Rb5AuO2Se [P4/mmm] by PBEsol -> polycrystalline shear modulus in the Voigt-Reuss-Hill approximation 10.41 GPa, Hill Young's modulus E_H 27.26 GPa, C11 43.79 GPa, C12 7.68 GPa, C13 13.40 GPa
Mn14FeCo [P4/mmm] by MEAM (force field) -> polycrystalline shear modulus in the Voigt-Reuss-Hill approximation 41.94 GPa, Hill Young's modulus E_H 114.5 GPa, C11 213.6 GPa, C12 85.95 GPa, C13 127.2 GPa, C33 171.9 GPa
Li₂MoS₄ [Fd-3m, No. 227] by PBEsol -> polycrystalline shear modulus in the Voigt-Reuss-Hill approximation 16.85 GPa, Hill Young's modulus E_H 43.73 GPa, C11 62.83 GPa, C12 22.64 GPa, C44 14.97 GPa
CuCdAlSe₃ [Cm, No. 8] by SevenNet-l3i5 (machine-learned potential) -> polycrystalline shear modulus in the Voigt-Reuss-Hill approximation 18.98 GPa, Hill Young's modulus E_H 51.19 GPa, polycrystalline Poisson's ratio ν (Hill average) 0.348, polycrystalline longitudinal sound velocity 4.059 km/s, S-wave velocity of the polycrystalline material 1.958 km/s, elastic Debye temperature θ_D 225.3 K
Ti₆CdSn [Pmm2, No. 25] by PET-OMAD-S (machine-learned potential) -> polycrystalline shear modulus in the Voigt-Reuss-Hill approximation 40.25 GPa, Hill Young's modulus E_H 107.7 GPa, polycrystalline Poisson's ratio ν (Hill average) 0.338, polycrystalline longitudinal sound velocity 5.146 km/s, S-wave velocity of the polycrystalline material 2.544 km/s, elastic Debye temperature θ_D 328.8 K
Cu₂HfZr₂S₈ [C2/m, No. 12] by PET-OMat-S (machine-learned potential) -> polycrystalline shear modulus in the Voigt-Reuss-Hill approximation 29.13 GPa, Hill Young's modulus E_H 75.17 GPa, polycrystalline Poisson's ratio ν (Hill average) 0.290, polycrystalline longitudinal sound velocity 4.611 km/s, S-wave velocity of the polycrystalline material 2.506 km/s, elastic Debye temperature θ_D 304.1 K
TiFePtZn [F-43m, No. 216] by MACE-MPA-0 (machine-learned potential) -> polycrystalline shear modulus in the Voigt-Reuss-Hill approximation 28.99 GPa, Hill Young's modulus E_H 82.25 GPa, C11 257.4 GPa, C12 79.83 GPa, C13 167.1 GPa, C33 171.7 GPa
Sr₃Al₃Ge₂TaO₁₄ [P321, No. 150] by PBEsol -> polycrystalline shear modulus in the Voigt-Reuss-Hill approximation 47.75 GPa, Hill Young's modulus E_H 123.6 GPa, C11 145.3 GPa, C12 66.38 GPa, C13 71.81 GPa